{"compound": "La4Zr3O12", "space_group": "R-3", "method": "PBEsol", "E_f [eV atom⁻¹]": -3.6}
{"compound": "NbInP2Br2", "space_group": "No. 6", "system": "2D sheet, 2 layers", "method": "PBE+D3(BJ)", "cleavage energy [J/m^2]": 0.3}